N1 Y3 Zn1(100) (Cmcm, no. 63), thickness t = 5.3 Å | r²SCAN | surface formation energy: 1.26 J/m2